First-principles data

I4/mmm Pt2Si(112) under a thin melt-quenched Al2O3 layer, layer areal density 51 atoms/nm², average of 2 samples, 137 Å² in-plane cell
functional: DFT-r2SCAN
remark: a learned potential made the layer
mean Pt-Al bond length between added atoms and substrate: 2.54 Å
mean Pt-O bond length between added atoms and substrate: 2.34 Å
mean Si-O bond length between added atoms and substrate: 1.69 Å